When Ag6GaAl (P4/mmm) is calculated with DFT (r2SCAN), the ε$_1$ at 633 nm is -20 and the ε″(633 nm) is 7.9. When intermetallic ScZrNiIr (No. 216) is calculated with DFT (r2SCAN), the ⟨q$_{Bader}$⟩(Sc) is 1.59 e, the ⟨q$_{Bader}$⟩(Zr) is 1.60 e, the ⟨q$_{Bader}$⟩(Ni) is -0.90 e and the ⟨q$_{Bader}$⟩(Ir) is -2.29 e. When NiCl2·6H2O (C2/m) is calculated with r2SCAN+U+rVV10 shifted to the HSE06 gap, the optical absorption edge at 1 μm⁻¹ (direct transitions only) is 5.47 eV, the calculated absorption edge offset above E$_g$ is 0.06 eV, the optical absorption edge at 10 μm⁻¹ (direct transitions only) is 6.60 eV, the α$_{direct}$ at λ = 589 nm is 0.00 per μm and the theoretical maximum power conversion efficiency of a 0.5 μm thick solar cell from direct absorption is 0.0 %. When intermetallic La$_2$Pd$_4$AgSn$_3$ (No. 115) is calculated with DFT (r2SCAN), the atomic volume is 22 A^3/atom. When CaZrSi$_6$O$_{15}$·2H$_2$O (No. 12) is calculated with DFT (r2SCAN), the calculated direct band gap is 5.61 eV. We ran r2SCAN+rVV10 on intermetallic FrRb$_3$Na$_2$Bi$_2$ (No. 156) and found that its m$_e$* in the ab plane is 0.096 m_e and its electron m* (∥ c) is 0.14 m_e. We ran DFT (r2SCAN) on intermetallic In$_5$Sn$_4$Bi (No. 123) and found that its λ$_{dip}$ (reflectance) is 670 nm and its reflectivity at the dip is 80 %. We ran r2SCAN shifted to the HSE06 gap on barium zinc fluoride (Ba$_2$ZnF$_6$) (No. 64) and found that its optical absorption edge at 1 μm⁻¹ (direct transitions only) is 8.37 eV, its calculated absorption edge offset above E$_g$ is 0.95 eV, its optical absorption edge at 10 μm⁻¹ (direct transitions only) is 8.80 eV, its α$_{direct}$ at λ = 589 nm is 0.00 per μm and its theoretical maximum power conversion efficiency of a 0.5 μm thick solar cell from direct absorption is 0.0 %. We ran r2SCAN+U on LiTlNiF6 (P42nm) and found that its m$_e$* in the ab plane is 0.69 m_e and its electron m* (∥ c) is 0.67 m_e. We ran r2SCAN+rVV10 on lanthanum scandium telluride (La$_6$ScTe$_8$) (No. 148) and found that its average Bader volume of La is 25.1 Å³, its average Bader volume of Sc is 13.1 Å³ and its average Bader volume of Te is 41.6 Å³. We ran r2SCAN+rVV10 on La5GeBi2 (Pnma) and found that its ⟨q$_{Bader}$⟩(La) is 1.08 e, its ⟨q$_{Bader}$⟩(Ge) is -1.98 e and its ⟨q$_{Bader}$⟩(Bi) is -1.72 e. We ran DFT (r2SCAN) on intermetallic Y$_4$Ir$_2$Ag (No. 166) and found that its absorption cross section per particle volume (C$_{abs}$/V) for a small sphere immersed in water, 400 to 700 nm is 21 μm²/μm³ and its absorption cross section per particle volume (C$_{abs}$/V) for a small sphere immersed in water, 700 to 1350 nm is 7.6 μm²/μm³. When intermetallic Zr$_2$NbRu (No. 123) is calculated with DFT (r2SCAN), the absorption cross section per particle volume (C$_{abs}$/V) for a small sphere immersed in water, 400 to 700 nm is 13 μm²/μm³ and the absorption cross section per particle volume (C$_{abs}$/V) for a small sphere immersed in water, 700 to 1350 nm is 4.5 μm²/μm³. When KIn(TeO3)2 (Pnma) is calculated with r2SCAN + SOC, the valence-band spin splitting Δ$_v$ is 0.00 meV, the valence-band spin-splitting constant is 0.00 eV Å, the spin-orbit-induced spin splitting in the conduction band is 0.00 meV and the CB spin-splitting coefficient α is 0.00 eV Å. We ran DFT (r2SCAN) on intermetallic La$_6$NiRuIn$_2$ (No. 148) and found that its second-order elastic constant C$_{11}$ is 61.2 GPa, its second-order elastic constant C$_{12}$ is 41.3 GPa, its second-order elastic constant C$_{13}$ is 38.1 GPa, its second-order elastic constant C$_{33}$ is 59.5 GPa, its second-order elastic constant C$_{44}$ is 13.6 GPa and its second-order elastic constant C$_{14}$ is 3.3 GPa. When calcium gallium tin oxide (CaGa$_2$SnO$_6$) (No. 146) is calculated with DFT (r2SCAN), the average Bader volume of Ca is 11.2 Å³, the average Bader volume of Ga is 7.3 Å³, the average Bader volume of Sn is 10.5 Å³ and the average Bader volume of O is 12.6 Å³. When intermetallic ScRhIrZn (No. 216) is calculated with DFT (r2SCAN), the average Bader volume of Sc is 9.1 Å³, the average Bader volume of Rh is 18.0 Å³, the average Bader volume of Ir is 21.2 Å³ and the average Bader volume of Zn is 11.3 Å³. We ran DFT (r2SCAN) on intermetallic Fr$_2$NaAu$_2$ (No. 15) and found that its E$_f$ is -0.2 eV per atom. We ran DFT (r2SCAN) on intermetallic MgNb$_2$Pt$_9$ (No. 123) and found that its absorption cross section per particle volume (C$_{abs}$/V) for a small sphere immersed in water, 400 to 700 nm is 6.7 μm²/μm³ and its absorption cross section per particle volume (C$_{abs}$/V) for a small sphere immersed in water, 700 to 1350 nm is 2.5 μm²/μm³. We ran r2SCAN+rVV10 on rubidium lanthanum dysprosium telluride (Rb$_3$LaDy$_2$Te$_6$) (No. 12) and found that its atomic volume is 38 A^3/atom. We ran DFT (r2SCAN) on Sr3Zn3Al8 (Immm) and found that its E$_f$ is -0.2 eV per atom. We ran r2SCAN+rVV10 on strontium lanthanum gallium nitride (SrLa$_2$GaN) (No. 123) and found that its strontium 4d density of states at the Fermi energy per eV per strontium atom is 0.34, its lanthanum 5d density of states at the Fermi energy per eV per lanthanum atom is 0.57, its lanthanum 4f density of states at the Fermi energy per eV per lanthanum atom is 0.048, its gallium 4s density of states at the Fermi energy per eV per gallium atom is 0.009, its gallium 4p density of states at the Fermi energy per eV per gallium atom is 0.90 and its nitrogen 2p density of states at the Fermi energy per eV per nitrogen atom is 0.029. When potassium thallium zirconium sulfide (KTlZrS$_3$) (No. 11) is calculated with r2SCAN+rVV10, the average electron effective mass is 1.10 m_e. When intermetallic Pd$_2$AgBi$_2$ (No. 71) is calculated with DFT (r2SCAN), the Pd 4d orbital occupancy per atom is 9.4, the occupied Pd 4d band centre relative to E$_F$ is -2.86 eV, the Ag 4d orbital occupancy per atom is 9.8, the occupied Ag 4d band centre relative to E$_F$ is -4.76 eV, the Bi 6s orbital occupancy per atom is 1.9 and the occupied Bi 6s band centre relative to E$_F$ is -10.88 eV. We ran r2SCAN + SOC on Sr$_2$Cu$_2$TeSF$_2$ (No. 99) and found that its electronic band gap at the r2SCAN+SOC level is 1.56 eV. We ran DFT (r2SCAN) on La3Pd4Al4 (I-43m) and found that its size of the Pd NMR quadrupolar coupling C$_Q$ is 108 MHz, its highest Pd NQR frequency is 32.3 MHz, its electric field gradient (EFG) V$_{zz}$ at aluminum nuclei is -0.18 ×10²¹ V/m², its Al-site field-gradient asymmetry parameter is 0.00, its size of the Al NMR quadrupolar coupling C$_Q$ is 0.628 MHz and its highest Al NQR frequency is 0.188 MHz. When intermetallic CoRh$_2$Zn (No. 225) is calculated with DFT (r2SCAN), the E$_f$ is -0.2 eV per atom. When Tl$_4$RhSbCl$_{12}$ (No. 123) is calculated with r2SCAN + SOC, the spin-orbit split-off energy is 0.18 eV, the valence-band spin splitting Δ$_v$ is 0.00 meV, the valence-band spin-splitting constant is 0.00 eV Å, the spin-orbit-induced spin splitting in the conduction band is 0.00 meV and the CB spin-splitting coefficient α is 0.00 eV Å. We ran DFT (r2SCAN) on calcium gallium oxide (CaGa$_4$O$_7$) (No. 15) and found that its density of states effective mass for electrons is 0.37 m_e, its effective density of states in the conduction band at 300 K is 5.7e+18 per cm³, its energy separation to the next conduction band is 2.73 eV, its m$_h$ is 2.9 m_e, its m$_h$* (DOS) is 6.2 m_e and its valence band effective density of states N$_v$ at 300 K is 3.9e+20 per cm³. When C$_9$H$_3$BCl$_4$F$_2$N$_2$ (No. 2) is calculated with r2SCAN+rVV10, the ΔE$_{hull}$ is 209 meV atom⁻¹, the cohesive energy per atom is 5.19 eV per atom and the calculated density is 1.96 g/cm³. We ran r2SCAN+rVV10 on yttrium gallium antimonide (Y$_6$GaSb$_2$) (No. 189) and found that its N(E$_F$) including spin-orbit coupling is 0.75 per eV per atom. When tantalum iridium silicide (Ta$_2$IrSi$_2$) (No. 12) is calculated with DFT (r2SCAN), the absorptive part ε$_2$ of the interband dielectric function averaged from 800 to 2500 nm is 36.